Simulation summary

LaYCuZn in F-43m; SOGGA; lowest optical phonon at the zone centre (negative if imaginary) 74.11 cm⁻¹